DFT results

formula, symmetry, functional, remark, enthalpy of mixing ΔH_mix from the Immm end members Sc2Se2Te and Al2Se2Te [meV atom⁻¹]
AlSc3Se4Te2, C2, rVV10, doubtful: it includes the strain energy of another functional's geometry, 22.40